Simulation summary

Within rev-vdW-DF2, HfTaC2 in P2/m, monoclinic (P2/m-type ordering) (remark: doubtful: it includes the strain energy of another functional's geometry) is found to have a total-energy difference E − E(ordered Pm) of -2.625 meV per atom.

Ga3AlAs4 in P1, triclinic (Cm configuration, 42% heteroatomic pairs) was studied in PBE+D3(BJ) (remark: doubtful: it includes the strain energy of another functional's geometry), where its total-energy difference E − E(ordered Pm) equals -0.027 meV per atom.

Within PBE+D3, In2GaAlSb4 in Pmm2, orthorhombic (remark: doubtful: it includes the strain energy of another functional's geometry) is found to have a total-energy difference E − E(ordered Pm) of 3.597 meV per atom.

Within DFT (PBE), SnGe3C4 in C2/m, monoclinic is found to have a total-energy difference E − E(ordered Pm) of -10.03 meV per atom.